DFT results

AgSe2TeY4 in No. 10
functional: r²SCAN+rVV10
shortest Y–Se bond length: 2.85 angstrom
shortest Ag–Y bond length: 2.95 angstrom
shortest Y–Te bond length: 3.03 angstrom

MgMn4S8 in R-3m
functional: DFT (r2SCAN)
Mg-site V_zz: 0.03 ×10²¹ V/m²